Task: estimate the r²SCAN with HSE06 band edges result for Ti incorporated on the Nb sublattice (Ti(Nb)) in CNAS (Al3Ca3NbO14Si2) (under the most favorable growth conditions for the defect) (remark: further charges may be stable).
Answer: formation energy for EF in the middle of the band gap 0.27 eV

Task: estimate the r²SCAN with HSE06 band edges result for a Ta-on-Al antisite defect (Ta(Al)) in AlCaO5Ta (C2/c) (under the most favorable growth conditions for the defect) (remark: further charges may be stable).
Answer: formation energy for EF in the middle of the band gap -1.73 eV

Q: What does r²SCAN with HSE06 band edges give for a native Ti interstitial (Ti(i)) in rhombohedral BaO3Ti (under the most favorable growth conditions for the defect) (remark: further charges may be stable)?
A: The formation energy for EF in the middle of the band gap is -0.47 eV.

Q: What does r²SCAN with HSE06 band edges give for Pt incorporated on the Ti sublattice (Pt(Ti)) in rutile (O2Ti) (under the most favorable growth conditions for the defect)?
A: The formation energy for EF in the middle of the band gap is 0.42 eV.

Q: What does r²SCAN with HSE06 band edges give for W incorporated on the vanadium sublattice (W(V)) in BaO21V8 (P-1) (Wyckoff position 2i (0.46, 0.18, 0.08), at the chemical potential limit that most favours the defect) (remark: further charges may be stable)?
A: The formation energy for EF in the middle of the band gap is -0.89 eV.

Q: What does r²SCAN with HSE06 band edges give for a Cd-on-Zn antisite defect (Cd(Zn)) in CdMg6O8Zn (P4/mmm) (under the most favorable growth conditions for the defect)?
A: The formation energy for EF in the middle of the band gap is 0.90 eV.

Q: What does r²SCAN with HSE06 band edges give for Ge incorporated on the B sublattice (Ge(B)) in stillwellite-type BLaO5Si (P31) (under the most favorable growth conditions for the defect)?
A: The formation energy for EF in the middle of the band gap is 1.75 eV.

Q: What does r²SCAN with HSE06 band edges give for Mg incorporated on the Hg sublattice (Mg(Hg)) in Hg2P2O7·2H2O (P-1) (2i, frac. coords. 0.19 0.23 0.02, atomic μ fixed by the host's decomposition phases)?
A: The formation energy for EF in the middle of the band gap is 0.68 eV.

Q: What does r²SCAN+rVV10 with HSE06 band edges give for Mn incorporated on the Bi sublattice (Mn(Bi)) in kawazulite (Bi2SeTe2) (under the most favorable growth conditions for the defect)?
A: The formation energy for EF in the middle of the band gap is 0.61 eV.

Q: What does r²SCAN with HSE06 band edges give for a Cl-on-O antisite defect (Cl(O)) in Cl2Hg2O2Sr (P21/c) (position 4e, fractional coordinates 0.33, 0.08, 1.0, with the crystal's decomposition phases as atomic reservoirs)?
A: The formation energy for EF in the middle of the band gap is 0.56 eV.

Q: What does r²SCAN with HSE06 band edges give for Al incorporated on the Ti sublattice (Al(Ti)) in pre-perovskite O3PbTi (I4/m) (under the most favorable growth conditions for the defect) (remark: further charges may be stable)?
A: The formation energy for EF in the middle of the band gap is 0.40 eV.

Task: estimate the r²SCAN with HSE06 band edges result for O vacancy in WO3 (P-421m) (site 4e at 0.24 0.74 0.51, in the growth that favours it most) (remark: further charges may be stable; The perfect crystal gains by a distortion that a defect or a carrier set off in another calculation, so it is probably unstable at 0 K, and these numbers are for the undistorted form).
Answer: formation energy for EF in the middle of the band gap -1.15 eV

Q: What does r²SCAN with HSE06 band edges give for Al on Ti's site in TiSn3O8 (Immm) (in the growth that favours it most) (remark: further charges may be stable)?
A: The formation energy for EF in the middle of the band gap is 0.72 eV.

Task: estimate the r²SCAN with HSE06 band edges result for Mn incorporated on the Ga sublattice (Mn(Ga)) in GaInO4Zn (R3m) (under the most favorable growth conditions for the defect) (remark: further charges may be stable).
Answer: formation energy for EF in the middle of the band gap -0.02 eV

Task: estimate the r²SCAN+rVV10 with HSE06 band edges result for Nb incorporated on the Ti sublattice (Nb(Ti)) in alpha-BrNTi (Pmmn) (at the chemical potentials of the host's decomposition phases) (remark: further charges may be stable).
Answer: formation energy for EF in the middle of the band gap -0.63 eV

Task: estimate the r²SCAN with HSE06 band edges result for a native O interstitial (O(i)) in Ruddlesden–Popper Ba3O7Zr2 (under the most favorable growth conditions for the defect).
Answer: formation energy for EF in the middle of the band gap 1.29 eV

Task: estimate the r²SCAN with HSE06 band edges result for Mn on Y's site in SrY2O4 (Cmcm) (in the growth that favours it most) (remark: further charges may be stable).
Answer: formation energy for EF in the middle of the band gap 1.24 eV

Q: What does r²SCAN with HSE06 band edges give for a native Zn interstitial (Zn(i)) in scheelite-type F4SrZn (under the most favorable growth conditions for the defect) (remark: further charges may be stable)?
A: The formation energy for EF in the middle of the band gap is -0.89 eV.

Q: What does r²SCAN with HSE06 band edges give for Nb incorporated on the W sublattice (Nb(W)) in Ba2O6SrW (R-3) (under the most favorable growth conditions for the defect) (remark: further charges may be stable)?
A: The formation energy for EF in the middle of the band gap is -0.04 eV.

Task: estimate the r²SCAN with HSE06 band edges result for W incorporated on the Ta sublattice (W(Ta)) in M'-type LuO4Ta (under the most favorable growth conditions for the defect).
Answer: formation energy for EF in the middle of the band gap -0.62 eV

Q: What does r²SCAN with HSE06 band edges give for F incorporated on the O sublattice (F(O)) in beta-O3Te (at the chemical potentials of the host's decomposition phases) (remark: further charges may be stable)?
A: The formation energy for EF in the middle of the band gap is -0.23 eV.

Q: What does r²SCAN with HSE06 band edges give for La incorporated on the Ba sublattice (La(Ba)) in 1:2 ordered perovskite Ba3MgO9Ta2 (1a site (0, 0, 0), most favorable growth conditions for the defect) (remark: further charges may be stable)?
A: The formation energy for EF in the middle of the band gap is -1.32 eV.

Q: What does r²SCAN with HSE06 band edges give for N on O's site in LaYZn2As2O2 (P4mm) (in the growth that favours it most)?
A: The formation energy for EF in the middle of the band gap is 0.58 eV.

Task: estimate the r²SCAN with HSE06 band edges result for Mn incorporated on the Cu sublattice (Mn(Cu)) in BCuHg2S4 (I-4) (under the most favorable growth conditions for the defect) (remark: further charges may be stable).
Answer: formation energy for EF in the middle of the band gap 0.27 eV

Task: estimate the r²SCAN+rVV10 with HSE06 band edges result for Mn incorporated on the Ca sublattice (Mn(Ca)) in ordered Sr0.25Ca0.75Te (Cmmm) (2b position, fractional coordinates 0.5, 0, 0, optimal growth conditions for forming the defect).
Answer: formation energy for EF in the middle of the band gap 0.42 eV

Task: estimate the r²SCAN with HSE06 band edges result for a native Sn interstitial (Sn(i)) in Ruddlesden-Popper Ba2O4Sn (under the most favorable growth conditions for the defect).
Answer: formation energy for EF in the middle of the band gap 4.24 eV

Task: estimate the r²SCAN with HSE06 band edges result for a La-on-Ba antisite defect (La(Ba)) in layered perovskite BaIn2La2O7 (under the most favorable growth conditions for the defect).
Answer: formation energy for EF in the middle of the band gap 0.14 eV

Q: What does r²SCAN with HSE06 band edges give for interstitial H in α-KHF2 (I4/mcm) (in the growth that favours it most)?
A: The formation energy for EF in the middle of the band gap is 1.01 eV.

Q: What does r²SCAN with HSE06 band edges give for Li incorporated on the Cd sublattice (Li(Cd)) in Ba3CdO9Ta2 (P-3m1) (under the most favorable growth conditions for the defect)?
A: The formation energy for EF in the middle of the band gap is -0.53 eV.

Task: estimate the r²SCAN with HSE06 band edges result for an In-on-Mg antisite defect (In(Mg)) in InMg2N4P (Pmn21) (at the chemical potentials of the host's decomposition phases).
Answer: formation energy for EF in the middle of the band gap -0.53 eV

Q: What does r²SCAN with HSE06 band edges give for Eu on Sc's site in ScAlO3 perovskite (Pnma) (in the growth that favours it most)?
A: The formation energy for EF in the middle of the band gap is 0.89 eV.

Task: estimate the r²SCAN with HSE06 band edges result for an O vacancy (V(O)) in ilmenite LiNbO3 (under the most favorable growth conditions for the defect) (remark: further charges may be stable).
Answer: formation energy for EF in the middle of the band gap -0.36 eV